DFT results

With GGA-PBEsol, we obtain for Pd_Al in aluminum nitride (neutral, 3 unpaired electrons) a distance from Pd to N (the 3 nearest N) of 2.07 Å, a stretching force constant between Pd and N (the 3 nearest N) of 6.9 eV/Å², a distance from Pd to N (the 4th nearest N) of 2.09 Å and a stretching force constant between Pd and N (the 4th nearest N) of 6.1 eV/Å².